Computed values

crystal; space group; case; functional; remark; ballistic conductance per unit width G/W [G₀/nm]; ballistic conductance normalised to cross-sectional area [×10¹⁵ S/m²]; ballistic conductance per unit area normalised by its bulk value; σ/σ_bulk (same constant τ); ballistic conductance relative to the clean film along the same crystal direction
Ir; Fm-3m; free-standing 1.11 nm thick (111) film, 5 atomic layers, with 7.8 N atoms/nm² adsorbed in an ordered layer on the top face, 300 K, current along [10-1]; PBEsol on rescaled r²SCAN geometries; not checked against measurements; 20.6; 1.44; 0.706; 0.460; 0.780